{"compound": "CaSnN2", "space_group": "R-3m", "system": "temperature: 300, carriers: holes, doping: 19", "method": "strained cells' stresses (r2SCAN+rVV10)", "longitudinal modulus, as AMSET was given it [GPa]": 304}